DFT results

W at the Σ9 (114)[1-10] symmetric tilt grain boundary in bcc Mo, 1.19 solute atoms per nm² by RPBE (remark: the same calculation in r2SCAN missed its lab check; the solute's site lies off the boundary plane) → segregation energy from its most stable site in bulk Mo (negative if bound) (most stable site) 0.01 eV